Computed values

With r2SCAN molecular dynamics, we obtain for a lattice Si atom given an initial recoil energy in disilicon dinitride oxide (Si₂N₂O) (sinoite structure, axes c < b < a, bonded to 3 N and 1 O, 200-atom cell at 0 K, recoil about 3° off [100] and 59° from pointing at a bonded neighbour, passing 1.5 Å from the N atom 0.9 Å ahead, single trajectory at 51.4 eV) a number of surviving N vacancies of 0.00, a number of surviving O vacancies of 0.00, a number of surviving Si vacancies of 1, a number of surviving interstitials, off-site atoms and antisites of 2, a number of atoms relocated to another lattice site of their own species of 1 and a final displacement of the primary knock-on atom of 5.4 Å.